First-principles data

intermetallic Ag₃In in I4/mmm, No. 139 | optB88-vdW (remark: doubtful: it includes the strain energy of another functional's geometry) | ΔHf 0.01 eV/atom
Sc4SbS2 in Cmcm | DFT-PBEsol | ΔHf -1.52 eV/atom
Zn2CdHg2Se2Te3 in P1 | PET-MAD-S 1.6+D3(BJ) (machine-learned potential) | ΔHf -0.46 eV/atom
AlInO₃ (aluminum indium oxide) in C2/m, No. 12 | DFT-PBEsol | ΔHf -2.36 eV/atom
TaRhSi (tantalum rhodium silicide) in Pnma, No. 62 | DFT-r2SCAN | ΔHf -0.89 eV/atom
intermetallic Co₂AgCu in P3m1, No. 156 | SevenNet-l3i5 (machine-learned potential) | ΔHf 0.18 eV/atom
TaRuRhGe (tantalum ruthenium rhodium germanide) in I4̄m2, No. 119 | PET-OMat-S (machine-learned potential) | ΔHf -0.42 eV/atom
intermetallic Mg₂Ir₃Zn₆ in C2/m, No. 12 | r²SCAN+SOC | ΔHf -0.26 eV/atom
TiTa₃Nb₂Ge₃ (titanium tantalum niobium germanide) in R3, No. 146 | DFT (LDA) (remark: doubtful: it includes the strain energy of another functional's geometry) | ΔHf -0.02 eV/atom
LaLu₃SSeTe₂ in Pm, No. 6 | DFT-r2SCAN | ΔHf -1.73 eV/atom
intermetallic Co₄RhNiAl₆ in Imm2, No. 44 | DFT-HSE06 (remark: doubtful) | ΔHf -0.71 eV/atom
C₁₀Hf₃Ta₄TiV₂ in Pm, No. 6 | DFT-PBEsol | ΔHf -0.75 eV/atom
V2AlN in R-3m | OFR2 (remark: doubtful: it includes the strain energy of another functional's geometry) | ΔHf -0.84 eV/atom
Pb₃CdSnTe₅ (lead cadmium tin telluride) in Cm, No. 8 | PET-OMat-S (machine-learned potential) | ΔHf -0.36 eV/atom
Ca₂RuH₆ (calcium ruthenium hydride) in Fm3̄m, No. 225 | DFT-r2SCAN | ΔHf -0.71 eV/atom
TiRhAs (titanium rhodium arsenide) in P6̄2m, No. 189 | r²SCAN+SOC (remark: doubtful: it includes the strain energy of another functional's geometry) | ΔHf -0.92 eV/atom
intermetallic PtRhNiAl₃ in I4/mmm, No. 139 | r²SCAN+rVV10 | ΔHf -0.93 eV/atom
C₃Si₂ in Cm, No. 8 | MACE-MPA-0 (machine-learned potential) | ΔHf 0.26 eV/atom
AlBe₂GaN₆Si₂ in P1, No. 1 | SCAN (remark: doubtful: it includes the strain energy of another functional's geometry) | ΔHf -1.24 eV/atom
PdSnSe4 in P21/c | PET-MAD-S 1.6 (machine-learned potential) (remark: doubtful: it relaxed to a cell whose proportions differ from the given one's by over 8%) | ΔHf -0.21 eV/atom
LaBiTe in Pnma | r²SCAN+SOC | ΔHf -1.36 eV/atom
LiSr₄Bi₃O₁₂ (lithium strontium bismuth oxide) in Im3̄m, No. 229 | DFT-HSE06 | ΔHf -1.77 eV/atom
HfZr3In4N8 in I4mm | BEEF-vdW (remark: doubtful: it includes the strain energy of another functional's geometry) | ΔHf -0.59 eV/atom
GeLa₄Si₃Zn₄ in C2, No. 5 | DFT-PBEsol | ΔHf -0.66 eV/atom